Simulation summary

At the rev-vdW-DF2 level, TaO$_2$ (tantalum(IV) oxide) (I4$_1$/a, No. 88) shows an energy of a P42/mnm structure above this one of 0.021 eV/atom.